Within revPBE+D3(BJ), GaAlNAs (Pmm2) is found to have a Ga2NAs–Al2NAs mixing energy (P-4m2 endmembers as reference) of -2.710 meV atom⁻¹.